DFT results

the gas-phase reaction RuOF3 → RuOF2 + F was studied in a collision-limit estimate on ωB97M-V//PBE0-D3(BJ) with Lindemann falloff (remark: not checked against measurements; a ground state's spin is unsure), where its lg(k_upper / s⁻¹) at 300 °C, 100 Pa of N2 equals -10.9.

the gas-phase reaction Ir(EtCp)(chd) → Ir(chd) + EtCp (chd: 1,3-cyclohexadiene) was studied in a collision-limit estimate on PBE0-D3(BJ) with Lindemann falloff (remark: not checked against measurements), where its lg(k_upper / s⁻¹) at 300 °C, 100 Pa of N2 equals -25.8.

Within a collision-limit estimate on r²SCAN-D4//PBE0-D3(BJ) with Lindemann falloff, the gas-phase reaction SiH2F2 → SiHF2 + H (remark: not checked against measurements) is found to have a lg(k_upper / s⁻¹) at 300 °C, 100 Pa of N2 of -20.3.

Within a collision-limit estimate on r²SCAN-D4//PBE0-D3(BJ) with Lindemann falloff, the gas-phase reaction CH3 → CH2 + H (remark: not checked against measurements) is found to have a lg(k_upper / s⁻¹) at 300 °C, 100 Pa of N2 of -29.7.